HSE gives Al1 La1 O8 Ta2 (space group Imm2) a mean electron effective mass of 1.21 m_e.